r2SCAN+D3(BJ) run on TaW2S3Se3 (space group Cm) finished: formation energy per atom = -0.90 eV atom⁻¹
rVV10 run on W3MoS6Se2 (space group P-6m2), neutral Se-on-S antisite (site 3 of 3), 36-atom cell, from the pure elements finished: E_form = 0.55 eV
r²SCAN run on VMn3Te8 (space group R-3m), 2D form, 2 ML finished: density of electronic states g(E) within roughly 0.2 eV on either side of the Fermi level = 0.403 states/eV per atom, degree of spin polarisation around EF = 70.63 %, maximum site-projected spin moment = 3.631 μ_B
SCAN+rVV10 run on cubic In2O3, substitutional Ti on the In site (Ti_In) (site 1 of 2), on 1 of 16 sublattice sites finished: computed widest gap in the density of states around EF = 1.699 eV, computed highest occupied to lowest unoccupied eigenvalue gap = 0.000 eV [lab value: undoped In2O3 (Ia-3): optical gap = 3.7 eV]
r²SCAN run on Ga5AlN4P2 (space group R3) finished: a = 5.873 Å, cell length c = 16.73 Å
PBEsol+SOC run on Ti2IrAl3 (space group P63/mmc) finished: density of electronic states g(E) within roughly 0.4 eV on either side of the Fermi level = 0.928 states/eV per atom, maximum site-projected spin moment = 0.405 μ_B, largest magnitude of the atomic orbital moment μL = 0.017 μ_B
HSE06 run on K6Fe2O5 (space group Cm), neutral vacant O site (Va_O) (site 3 of 3), pure-element reservoirs, 26-atom supercell finished: E_form = 4.75 eV
HSE06 run on La2Pd4BiSb3 (space group P-4m2), substitutional Au on the Pd site (Au_Pd) (site 2 of 3), on 1 of 16 sublattice sites finished: density of electronic states g(E) within roughly 0.4 eV on either side of the Fermi level = 0.335 states/eV per atom
r²SCAN run on CdSnAsSb (space group R3m), (11-20) surface, 6.7 Å film finished: mean nearest-neighbour (NN) spacing = 2.640 Å, vertical distance between the film's topmost and bottommost nuclei = 4.971 Å, minimum atomic pair distance r_min = 2.518 Å
HSE06 run on LaZnAsN (space group R3m), (11-20)-oriented surface, 5.9 Å slab finished: density of electronic states g(E) within roughly 0.2 eV on either side of the Fermi level = 0.453 states/eV per atom
OFR2 run on G-phase MnAl12, substitutional In on the Al site (In_Al), on 1 of 24 sublattice sites (remark: doubtful: it includes the strain energy of another functional's geometry) finished: energy of substitution = 0.67 eV
MACE-MPA-0 (machine-learned potential) run on CsCl-type PtAl finished: V/N = 14.6 A^3/atom
PBEsol run on KNaHg2Br6 (space group R-3), neutral vacant Na site (Va_Na), pure-element reservoirs, 40-atom supercell finished: E_form = 4.11 eV
r²SCAN run on YLuS3 (space group Cmcm), neutral interstitial He (He_i), pure-element reservoirs, 30-atom supercell finished: E_form = 1.26 eV
SevenNet-l3i5 (machine-learned potential) run on ZrPtIn (space group F-43m), substitutional Co on the Pt site (Co_Pt), on 1 of 8 sublattice sites finished: energy of substitution = 1.86 eV
r2SCAN+D3(BJ)-ATM run on monoclinic ZnWO4, substitutional Re on the W site (Re_W), on 1 of 4 sublattice sites finished: M_tot per cell = 1 μ_B
MS-B86bl run on LaIrPtGa2 (space group Cmme), substitutional Au on the Pt site (Au_Pt), on 1 of 6 sublattice sites finished: density of electronic states g(E) within roughly 0.4 eV on either side of the Fermi level = 0.495 states/eV per atom
HSE06+D3 run on Sb2STe2 (space group R-3m), 2D form, 2 ML finished: mean nearest-neighbour (NN) spacing = 2.920 Å, distance between the outermost atomic planes = 16.77 Å, average spacing between neighboring layers = 9.984 Å
r²SCAN run on BaGaGeH (space group P3m1), (11-20)-oriented surface, 8.6 Å slab finished: computed smallest valence-to-conduction band gap at the same k-point = 0.876 eV
r²SCAN run on LaNiO3 (space group R-3c), (11-20) surface, 8.1 Å film finished: vacuum work function = 5.85 eV
HSE12 run on Zr5In3, (110) film, about 8 Å thick ({101} on the underlying tetragonal axes), with Sn for the outermost In finished: density of electronic states g(E) within roughly 0.2 eV on either side of the Fermi level = 0.711 states/eV per atom
r2SCAN+D3(BJ) run on anti-CdI2-type Ti2O (space group P-3m1), substitutional H on the O site (H_O), on 1 of 9 sublattice sites finished: density of electronic states g(E) within roughly 0.4 eV on either side of the Fermi level = 0.455 states/eV per atom
r2SCAN+SOC run on V5Ga2Si (space group Fmmm), neutral vacant Si site (Va_Si), calculated in a cell of 32 atoms finished: density of electronic states g(E) within roughly 0.4 eV on either side of the Fermi level = 0.645 states/eV per atom
EV93 run on NiVO4 (space group C2/c), (110)-oriented surface, 13.6 Å slab (remark: doubtful: the run may have ended in a false, metastable or unconverged electronic or spin state) finished: net magnetization = 0.22 Bohr magnetons per atom